Computed values

compound; space group; case; functional; remark; result
ZrN; Fm-3m; under a constant hydrostatic pressure of 8 GPa, in tension along [100], other stresses relaxed, stress and strain counted from the hydrostatic state; RPBE; -; "true tensile stress (at 1% tensile strain) 4.91 GPa; true tensile stress (at 2.5% tensile strain) 11.4 GPa; true tensile stress (at 5% tensile strain) 20.2 GPa; true tensile stress (at 7.5% tensile strain) 26.5 GPa"
bilayer of GaSe-type Ga2SSe (Se-Ga-Ga-S from the bottom) on ZrS2 in AbC BccB stacking; -; stacking sequence read from the bottom up, capital letters denote anions, lattice-matched by strain; rev-vdW-DF2; not checked against measurements; "valence band maximum relative to the vacuum above -6.267 eV; conduction band minimum relative to the vacuum above -5.656 eV"